Calculated properties

Task: estimate the r²SCAN result for Mg3Zn3SiO8 (space group C2/m).
Answer: mean distance from the Si site to its 6 nearest neighbours 1.815 Å

Task: estimate the r²SCAN result for Cu2NiSiO4 (space group P2/m).
Answer: mean distance from the Si site to its 6 nearest neighbours 1.808 Å

Q: What does GGA-PBEsol give for In3Si2Bi2 (space group C2/m)?
A: The mean distance from the Si site to its 6 nearest neighbours is 2.752 Å.